Crystal & Symmetry & Case & Theory & Remark & Result & measured \\
\hline
SnGeSi2O8 & Pm & - & GGA-PBEsol & - & atomic volume 9.3 Å³ per atom & - \\
PbTa2O6 & R3 & - & WC & doubtful: it includes the strain energy of another functional's geometry & formation energy -2.55 eV atom⁻¹ & - \\
Ta3SnO6 & P6_3/mcm & - & GGA-PBEsol & - & atomic volume 14.0 Å³ per atom & - \\
W4MoC5 & Cm & - & r²SCAN & - & unit-cell parameter a 7.596 Å; unit-cell parameter b 2.916 Å; lattice parameter c 9.895 Å; density ρ 14.17 g/cc; mean nearest-neighbor separation 2.199 Å; ∠(a, c) of the conventional cell 107.6 deg & - \\
HfW2MoN4 & P-3m1 & (11-20) plane strained biaxially by +2.4% & GGA-PBEsol & - & atomic volume 10.6 Å³ per atom & - \\
BaAl2TiO6 & R32 & - & rigid-ion Morse (force field) & - & atomic volume 11.2 Å³ per atom & - \\
SnO & - & two-dimensional crystal & HSE06@PBE & - & E_vac − E_CBM 2.17 eV & - \\
zincblende ZnS & - & (111) plane strained biaxially by +1% & GGA-PBE & - & static k value 9.6 & unstrained ZnS (sphalerite, F-43m): static permittivity 8.3 (at 10^12 Hz) \\
WHfO4 & P-6m2 & - & PBE+D3(BJ) & - & atomic volume 12.4 Å³ per atom & - \\
In4ScBAs5N & P3m1 & - & PET-OMat-S (machine-learned potential) & without LO-TO splitting & top zone-centre optical mode 998 cm^-1 & - \\
In2Ga2AlAs5 & Imm2 & (001) plane strained biaxially by +3.6% & PET-MAD-S 1.6 (machine-learned potential) & - & atomic volume 25.9 Å³ per atom & - \\
TiNbNO3 & P2_1 & using the ZrNbNO3 cell parameters & SCAN & - & computed band gap Eg 2.40 eV & - \\
Ba5Cl2Br8 & P4/n & - & GGA-PBE & - & atomic volume 37.5 Å³ per atom & - \\
InSbS3 & - & sheet, on the lattice of BiSbS3 & AM05 & - & IP 6.00 eV & - \\
LuYSc2O6 & Imm2 & - & r²SCAN & - & density ρ 6.029 g/cc; mean nearest-neighbor separation 2.100 Å; unit-cell parameter a 5.598 Å; unit-cell parameter b 8.103 Å; lattice parameter c 5.461 Å; average of the 6 shortest interatomic distances from the Sc site 2.096 Å & - \\
NiIn2 & P-3m1 & - & GGA-PBEsol & - & atomic volume 18.8 Å³ per atom & - \\